First-principles data

According to harmonic transition-state theory on r²SCAN+rVV10//rev-vdW-DF2, SiHCl3* → SiHCl2* + Cl* on Ru(0001) (remark: the same calculation in rev-vdW-DF2 missed its lab check on barriers; it probably has a faster way to split; the saddle is mainly another motion than the bond's breaking; further bonds break past the saddle) has a log10 of the rate constant of the forward reaction in s⁻¹ at 200 °C of 10.6, a log10 of the rate constant of the forward reaction in s⁻¹ at 300 °C of 10.9, a log10 of the rate constant of the forward reaction in s⁻¹ at 400 °C of 11.2, a 300 °C reverse rate constant per site at unit coverages, log10(k/s⁻¹) of -15.3 and a reactive sticking coefficient at 300 °C (log10) of 0.0.